Simulation summary

- dissociation of gaseous P(SiH3)3 into P(SiH3)2 and SiH3: r2SCAN-D4//ωB97X-D3(BJ) (remark: not checked against measurements) BDE at 0 K 2.93 eV
- the gas-phase dissociation TaF5(NHMe2) → TaF4(NHMe2) + F: r2SCAN-D4//ωB97X-D3(BJ) (remark: not checked against measurements) BDE at 0 K 6.41 eV
- gas-phase dissociation AlH2Ph → AlHPh + H: B2GP-PLYP-D3(BJ)//ωB97X-D3(BJ) (remark: not checked against measurements) BDE at 0 K 3.55 eV
- gas-phase dissociation MgH(tBu) → MgH + tBu: B2GP-PLYP-D3(BJ)//ωB97X-D3(BJ) (remark: not checked against measurements) BDE at 0 K 2.01 eV
- the gas-phase dissociation GaH3(SMe2) → GaH3 + Me2S: PBE0-D3(BJ)//ωB97X-D3(BJ) (remark: not checked against measurements) BDE at 0 K 0.79 eV
- the gas-phase dissociation GeCl3(OMe) → GeCl3 + OCH3: B2GP-PLYP-D3(BJ)//ωB97X-D3(BJ) (remark: not checked against measurements) BDE at 0 K 3.70 eV
- reaction GeCl2(C2H4)(g) → GeCl(C2H4)(g) + Cl(g): ωB97M-V//ωB97X-D3(BJ) (remark: not checked against measurements) BDE at 0 K 3.68 eV
- homolytic cleavage of the Co–H bond in gaseous CoH: r2SCAN-D4//ωB97X-D3(BJ) (remark: not checked against measurements; the double hybrid and the other functionals disagree) BDE at 0 K 2.61 eV